Simulation summary

Sc2GaAlN4 (I-4), neutral point defect V_Ga, 32-atom cell
functional: DFT-PBEsol
average outward movement of the atoms coordinating the defect site: 0.432 Å
largest displacement of a host atom: 0.442 Å

PtPd4 (R-3m), neutral point defect V_Pd (next to 12 Pd), 35-atom cell
functional: DFT-PBEsol
average outward movement of the atoms coordinating the defect site: -0.044 Å
largest displacement of a host atom: 0.056 Å